Computed values

| formula | functional | remark | result |
|---|---|---|---|
| amorphous Sn67Ga27Zn6 oxide | r2SCAN | a learned potential made the glass | static dielectric constant 13.730 |
| glassy La0.63Al0.19Hf0.09Y0.09OxNy (N/(N+O) = 0.32) | r²SCAN+rVV10 | a learned potential made the glass | harmonic heat capacity (100 K) 0.167 J/(g K); harmonic heat capacity (150 K) 0.235 J/(g K); harmonic heat capacity (200 K) 0.283 J/(g K); harmonic heat capacity (250 K) 0.318 J/(g K); harmonic heat capacity (300 K) 0.342 J/(g K); harmonic heat capacity (400 K) 0.372 J/(g K) |
| glassy Zn0.51Sn0.49O1.49 | r2SCAN | a learned potential made the glass | static dielectric constant 14.018 |
| glassy Si0.95Al0.05OxNy (N/(N+O) = 0.24) | r²SCAN with HSE06's shift | a learned potential made the glass | calculated Tauc gap 5.598 eV; refractive index at 633 nm 1.611 |